First-principles data

At the r²SCAN level, ScRuB4 [Cmmm, orthorhombic] shows a mean imaginary part of the interband dielectric function from 800 to 2500 nm of 19.

At the r²SCAN level, MgPdAg [P63/mmc] shows a mean imaginary part of the interband dielectric function from 800 to 2500 nm of 10.

According to r²SCAN, Y4Rh5In [P4/mmm, tetragonal] has a mean imaginary part of the interband dielectric function from 800 to 2500 nm of 33.

At the r²SCAN level, LaY2MgN [P4/mmm, tetragonal] shows a mean imaginary part of the interband dielectric function from 800 to 2500 nm of 20.

According to r²SCAN, Sc5TiRu6 [Immm, orthorhombic] has a mean imaginary part of the interband dielectric function from 800 to 2500 nm of 10.

At the r²SCAN level, BaIrSi [Cmce, orthorhombic] shows a mean imaginary part of the interband dielectric function from 800 to 2500 nm of 22.

According to r²SCAN, Ba6Ag5Ge [Immm, orthorhombic] has a mean imaginary part of the interband dielectric function from 800 to 2500 nm of 23.

At the r²SCAN level, La2Ir4AlSi3 [P-4m2] shows a mean imaginary part of the interband dielectric function from 800 to 2500 nm of 30.

At the r²SCAN level, Ba2AuSn [P2_1/m, monoclinic] shows a mean imaginary part of the interband dielectric function from 800 to 2500 nm of 16.

According to r²SCAN, BaRh3Si2 [Imma, orthorhombic] has a mean imaginary part of the interband dielectric function from 800 to 2500 nm of 17.

At the r²SCAN level, MnNiIr6 [P4/mmm, tetragonal] shows a mean imaginary part of the interband dielectric function from 800 to 2500 nm of 79.

According to r²SCAN, Ti6Zn5Al [Cmmm, orthorhombic] has a mean imaginary part of the interband dielectric function from 800 to 2500 nm of 30.